{"compound": "Co5Cu3", "space_group": "#42", "system": "neutral point defect V_Co (next to 8 Co and 4 Cu), cell size N_atoms = 32", "method": "PBEsol", "average nearest-neighbor outward relaxation at the defect site [angstrom]": -0.021, "maximum host-atom displacement [angstrom]": 0.065}
{"compound": "CdZn2O3", "space_group": "I-4m2", "system": "(100) surface, 5.0 Å film", "method": "r2SCAN", "computed direct band gap [eV]": 1.136}